formula & space group & system & functional & remark & result \\
\hline
amorphous Ga-Zn-O with Ga:Zn = 5:1 & - & Ga atom (bonded to 4 O; 3.06 Å from the defect) at interstitial H (charge -1; as a hydroxyl; nearest metals Zn at 2.4 Å, Ga at 2.4 Å, Ga at 2.9 Å, Ga at 3.1 Å and Ga at 3.6 Å) & r²SCAN & such values missed their lab check; a learned potential made the glass; metals trap two of the electrons, and in HSE06 such forms are almost never as stable as charge +1; includes a lasting rearrangement of the glass & quadrupole coupling C_Q of ⁷¹Ga 20.8 MHz; field-gradient asymmetry η 0.73 \\
second transition state in the aqueous cleavage of the Si-O bond of Si(OSi(OH)3)(OH)2-OSi(OH)3 (a cluster model of SiO2) by HF2⁻ & - & 3 further explicit waters, etchant at 1 mol/L, associative path; at this point: H transfer & ωB97M-V/SMD//B3LYP-D4 & - & Si-O Wiberg bond order (bond to the leaving group) 0.41; intrinsic atomic orbital charge on the central Si 1.93 e; intrinsic atomic orbital charge on the leaving O -0.92 e \\
MoSi2 & I4/mmm & free-standing 1.26 nm diameter [100] nanowire, 30 atoms per repeat, as Mo10Si20 & r²SCAN & - & share of the bulk's bonds lost in the ideal cut (bonds of up to 3.13 Å) 21 %; share of undercoordinated atoms in the ideal cut 57 % \\
amorphous In-Ga-O with In:Ga = 3:1 & - & In atom (bonded to 6 O at 2.09 to 2.33 Å), no defects, quench #1 & LAK on r2SCAN geometries & such values missed their lab check, which had only other elements; a learned potential made the glass; the sign means little, as η is near 1 & quadrupole coupling C_Q of ¹¹⁵In 219 MHz \\
gas-phase dissociative electron attachment e⁻ + PhSH → C6H5S⁻ (SMILES [S]c1ccccc1) + H & - & parent molecule: benzenethiol & B2GP-PLYP-D3(BJ)//ωB97X-D3(BJ) & not checked against measurements & thermochemical threshold energy at 0 K 1.01 eV \\
bare Mo(110) & - & reaction MoO2Cl2 → MoO2Cl* + Cl* at a full inhibitor layer of acetic acid (bound by AcOH → C2H3O* + O* + ½ H2; 3.9 per nm²), less one molecule per cell,, 1.54 nm² cell & r2SCAN+rVV10 & - & Bader charge of the reacting Cl atom at the transition state -0.60 e \\
a-Si:H with 10 at.% H (H₁₂Si₁₀₈ model) & - & reaction Si-Si + H2 → Si-H + H-Si of one molecule with one Si-Si bond, cleaving one typical 2.44 Å bond, attacked Si 4-fold and leaving Si 4-fold coordinated by Si, angles to the bond at the leaving atom 99°, 107° and 132° & r2SCAN on r2SCAN+rVV10 geometries & barely checked against measurements; a learned potential made the glass; other bonds change too; probably about 0.2 eV too low, to judge by coupled cluster on molecules; the highest of 4 saddles & activation barrier (from the molecule's lowest state beside the bond) 2.15 eV \\
OH⁻-induced Si–Si cleavage of Si(OH)₃-SiH₃ in water (cluster model for Si) & - & 1 further explicit water, etchant at 1 mol/L, associative path & LC-ωPBE-D3(BJ)/SMD//B3LYP-D4 & this method missed its lab check; with so few waters the separated reactants lie too high, so the etchant seems too reactive & Gibbs energy barrier at 25 °C (largest rise from the reactants or any minimum reached first) 47.0 kJ/mol; log10 of the Eyring rate per bond in s⁻¹ (25 °C, 1 mol/L of etchant) 4.6 \\
reaction cyclo[CCCHCHCH]* → CCHCHCHC* on Si-terminated ZrSi2(021) (axes c < a < b) & - & - & rev-vdW-DF2 & the saddle has no imaginary mode on a rigid slab & C-C distance in the transition state (breaking bond) 2.31 Å; net Bader charge on the adsorbate in the transition state -2.11 e; zero-point correction to the forward barrier -0.06 eV \\
Ag₄Lu & I4/m & r2SCAN-relaxed structure & r2SCAN + SOC + Boltzmann transport with a constant mean free path & the same calculation in r2SCAN missed its lab check; a component's sign depends on the scattering that is assumed & ordinary weak-field Hall coefficient at 295 K (negative if electron-like) (field along a) 3.16 ×10⁻¹⁰ m³/C; ordinary weak-field Hall coefficient at 295 K (negative if electron-like) (field along c) 0.165 ×10⁻¹⁰ m³/C; ordinary weak-field Hall coefficient at 295 K (negative if electron-like) (averaged over directions) 2.16 ×10⁻¹⁰ m³/C \\
InGaZnO₄ in the amorphous phase & - & H atom (of a hydroxyl; nearest O at 0.978 and 1.97 Å; its O has Zn at 1.96 Å (which has 5 O), Zn at 2.10 Å (4 O), In at 2.25 Å (5 O)) at interstitial H (charge -1; as a hydroxyl; nearest metals Zn at 2.4 Å, In at 2.6 Å, In at 2.6 Å, Zn at 2.8 Å and In at 3.2 Å) & LAK on r2SCAN geometries & such values missed their lab check, which had only other elements; a learned potential made the glass; it may ionize in a larger cell; metals trap two of the electrons, and in HSE06 such forms are almost never as stable as charge +1; includes a lasting rearrangement of the glass & quadrupole coupling C_Q of ²H 0.256 MHz; field-gradient asymmetry η 0.07 \\
wurtzite GaN co-doped with Mg (16.7% of cation sites) and Ti (16.7% of cation sites) & - & film orientation (0001), -2% biaxial strain, Ga₃₂Mg₈Ti₈N₄₈ simulation cell, one quasi-random structure & GGA-PBEsol & not checked against measurements & lattice constant a 3.168 Å; lattice constant c 5.262 Å \\
Al2Ti & Cmmm & Ti on Al's site, the 4j Al site, with the a axis shorter than b & r²SCAN & - & relaxation volume (216-site supercell) 3.8 Å³; distance from the defect atom to the nearest Al atom 2.73 Å; Bader charge of the Ti defect atom 0.65 e \\
the gas-phase dissociation Se(NEtMe)(OH) → Se(NEtMe) + OH & - & - & r2SCAN-D4//ωB97X-D3(BJ) & not checked against measurements & bond dissociation energy at 0 K 2.46 eV \\
elemental Ru in bulk form & P63/mmc & etch reaction Ru(s) + 2 Hacac(g) → Ru(acac)2(g) + H2(g) & r2SCAN+rVV10 & - & overall reaction energy per atom removed 2.29 eV \\
gas-phase protolysis Ir(EtCp)(chd) + N2H4 → Ir(NH2NH)(chd) + EtCpH & - & EtCpH: 1-ethylcyclopentadiene, chd: 1,3-cyclohexadiene & transition-state theory with Eckart tunneling on r2SCAN-D4//ωB97X-D3(BJ) & the same calculation in ωB97M-V missed its lab check on rates & log10 of the rate constant in cm³ molecule⁻¹ s⁻¹ (100 °C, high-pressure limit) -30.2; log10 of the rate constant in cm³ molecule⁻¹ s⁻¹ (200 °C, high-pressure limit) -26.9; log10 of the rate constant in cm³ molecule⁻¹ s⁻¹ (300 °C, high-pressure limit) -24.7; log10 of the rate constant in cm³ molecule⁻¹ s⁻¹ (400 °C, high-pressure limit) -23.1 \\
reaction 2 Ni(tmeda)Cl2(g) + 8/7 SiH3CH3(g) → Ni2Si(s) + 2 tmeda(g) + 1/7 SiCl4(g) + 8/7 CH3(g) + 24/7 HCl(g) & - & tmeda: tetramethylethylenediamine & ωB97M-V with measured sublimation enthalpies and rev-vdW-DF2's formation energy of the solid & this method missed its lab check & reaction enthalpy at 298 K 2.51 eV \\
a Si vacancy with added 4 H near the interface of SiO2 on the polar faces of 4H-SiC & - & 3.2 Å into the 4H-SiC from interface 1, the Si face, (0001), of 4H-SiC against SiO2 & HISS & one site in one model; shallow levels aren't counted & stable charge across the gap of 4H-SiC 0.00 e \\
clean W(110) & - & reaction [S]* + Hf(OtBu)4 → OtBu* + [S]Hf(OtBu)3* (Hf(OtBu)4 = tetrakis(tert-butoxo)hafnium) at a full inhibitor layer of butanethiol (bound by BuSH → C4H9* + S* + ½ H2; 2.7 per nm²), lateral cell area 1.48 nm², under 10 Pa of gas & transition-state theory on r2SCAN+rVV10 & not checked against measurements; with estimated vibrations & log10 of the prefactor of the reaction from the adsorbed state in s⁻¹ (250 °C) 9.7; log10 of the rate constant of the reaction from the adsorbed state in s⁻¹ (250 °C) -15.4 \\
SiO₂ film on the Si(110) substrate & - & model's 30 Si atoms bonded to four O in the amorphous SiO2 in a stack & PBEsol on HSE06 geometries & atoms' shifts narrowly missed their lab check; one small model of the interface; the frozen core made Si's shifts 12% too large in test molecules; includes this model's interface dipole & mean initial-state Si 2p binding-energy shift (relative to the mean line inside the Si) 1.27 eV; lowest initial-state Si 2p binding-energy shift (relative to the mean line inside the Si) 1.02 eV; highest initial-state Si 2p binding-energy shift (relative to the mean line inside the Si) 1.62 eV \\
the reaction Al(CH3CH(CH2)CH3)2I* → Al(CH3CH(CH2)CH3)2* + I* on Al/Sc-terminated Al3Sc(111) & - & - & RPBE//rev-vdW-DF2 & this method puts whole depositions too far uphill; an adsorbate has partly split & reaction energy (each species adsorbed separately) -0.35 eV \\
amorphous InGaZnO_x (In/Ga/Zn molar ratio 5/1/3) & - & random O atom, no defects & r2SCAN with a full core hole & such values missed their lab check; a learned potential made the glass & onset of the O K-edge absorption (where the cross-section reaches 0.25 Mb, with 1 eV broadening, calibrated to ZnO's measured peak, mean over 32 sites) 531.75 eV; onset of the O K-edge absorption (where the cross-section reaches 0.25 Mb, with 1 eV broadening, calibrated to ZnO's measured peak, lowest of 32 sites) 530.94 eV; onset of the O K-edge absorption (where the cross-section reaches 0.25 Mb, with 1 eV broadening, calibrated to ZnO's measured peak, highest of 32 sites) 533.12 eV; scatter (1σ) of the onset of the O K-edge absorption (over 32 sites) 0.46 eV; onset of the O K-edge absorption (where the cross-section reaches 0.25 Mb, with 1 eV broadening, calibrated to ZnO's measured peak, mean over the 3 sites where it's bonded to 2 In and 1 Ga) 531.98 eV; onset of the O K-edge absorption (where the cross-section reaches 0.25 Mb, with 1 eV broadening, calibrated to ZnO's measured peak, mean over the 3 sites where it's bonded to 2 In, 1 Ga and 1 Zn) 532.21 eV \\
free-standing (101) slab of polar orthorhombic (Pca21) Hf₀.₅Zr₀.₅O₂ with 8 cation layers & - & polarized along c, alternating planes of hafnium and zirconium, ion pairs added at 1 per 37 Å², Cl⁻ on the positive face and H⁺ on the negative face & r2SCAN+rVV10 & not checked against measurements & mean bond length in cation layer 1 (counted from the polarization's positive face) 2.109 Å; mean bond length in cation layer 2 (counted from the polarization's positive face) 2.153 Å; mean bond length in cation layer 3 (counted from the polarization's positive face) 2.141 Å; mean bond length in cation layer 4 (counted from the polarization's positive face) 2.143 Å; mean bond length in cation layer 5 (counted from the polarization's positive face) 2.140 Å; mean bond length in cation layer 6 (counted from the polarization's positive face) 2.139 Å \\
Al & Fm-3m & hop of a single Mo impurity into an adjacent Al vacancy, d = 2.83 Å, Δ(x, y, z) = (0, 0.5, 0.5) in fractional coordinates & r²SCAN & not checked against measurements & energy barrier 2.11 eV \\
the aqueous cleavage of the Sn-O bond of Sn(CH3)(OH)2-OSn(OH)2CH3 (a cluster model of a tin-oxo resist) by acid hydrolysis with H3O⁺ & - & 3 further explicit waters, etchant at 1 mol/L, hydrolysis & r2SCAN-D4/SMD//B3LYP-D4 & this method missed its lab check; includes the metal's uptake of water; the metal may hold too few waters; forms with a further bridge, which can be much lower, were left out & Gibbs energy of the reactant complex relative to the separated reactants (25 °C) -31.0 kJ/mol; Gibbs energy of the product complex relative to the separated reactants (25 °C) -20.2 kJ/mol \\
Sn segregant at the Al-terminated Mo(110)/α-Al₂O₃(0001) coincidence interface & - & one impurity atom per 0.77 nm², near-coincidence match of 11:4 surface cells, in-plane rotation 7.1°, misfit accommodated by straining Al₂O₃ 2.4% and -3.9% & GGA-PBEsol & the same calculation in r2SCAN missed its lab check; an idealized interface, with no sites tried inside the Al2O3; the cell's two interfaces act on each other across the thin layer & Rice-Wang change in the work of separation per solute atom (negative if embrittling) (solute on the Mo fracture surface) -1.88 eV \\
gaseous AlH(NH3) & - & name: amminehydridoaluminium & ωB97X-D3(BJ) & - & zero-point energy 1.171 eV; lowest harmonic wavenumber 161 cm-1; highest harmonic wavenumber 3623 cm-1 \\
one W atom on free-standing monolayer 1H-NbS2 with one S vacancy in the upper face & - & - & rev-vdW-DF2 & the same calculation in r2SCAN+rVV10 missed its lab check; a lower state that displaces an atom of the sheet isn't counted & binding energy (at its deepest site, against the free atom, positive if bound) 6.56 eV; energy relative to bulk W (at its deepest site) 2.18 eV; energy relative to an adatom on the pristine sheet (at its deepest site) 0.83 eV \\
free pair of neutral fluorine and chlorine atoms & - & lowest-energy state found, with respect to the isolated atoms & scalar-relativistic PBE0 & not checked against measurements & interaction energy (0.35 Å apart) 1005.2 eV; interaction energy (0.4 Å apart) 727.8 eV; interaction energy (0.45 Å apart) 546.9 eV; interaction energy (0.5 Å apart) 421.1 eV; interaction energy (0.6 Å apart) 243.1 eV; interaction energy (0.7 Å apart) 134.0 eV \\
amorphous Si₃N₄ with 4.3×10¹⁴ cm⁻² NH₂ and 4.3×10¹⁴ cm⁻² NH & - & reaction [C2H3O2]* + HfI4 → I* + [C2H3O2]HfI3 at a full inhibitor layer of acetic acid (bound by AcOH + NH2* → C2H3O2* + NH3; 4.3 per nm²), less one molecule per cell,, lateral cell area 1.16 nm², under 10 Pa of gas & transition-state theory on r2SCAN+rVV10 & not checked against measurements; its edge-sharing tetrahedra may be unusually reactive; one patch of a glass that a learned potential made; the slab has a lower form; with estimated vibrations & log10 of the prefactor of the reaction from the adsorbed state in s⁻¹ (250 °C) 13.1; log10 of the rate constant of the reaction from the adsorbed state in s⁻¹ (250 °C) -12.2 \\
m-ZrO₂(001)/a-SiO₂ heterostructure & - & O atom (bonded to 2 Si at 1.69 Å and 1 Zr at 2.37 Å; 0.5 Å into the amorphous SiO2 from the interface) in a stack & HSE06 ΔSCF & atoms' shifts narrowly missed their lab check; one small model of the interface; includes this model's interface dipole & core-level O 1s binding-energy shift (relative to the mean line inside the monoclinic ZrO2) 2.20 eV \\
halite-type AlN with scandium replacing 45.8% of the host cations & - & fully relaxed Al₂₆Sc₂₂N₄₈ supercell, one special quasi-random structure & GGA-PBEsol & the same calculation in r2SCAN+rVV10 missed its lab check & energy relative to the wurtzite phase -47.5 meV per formula unit \\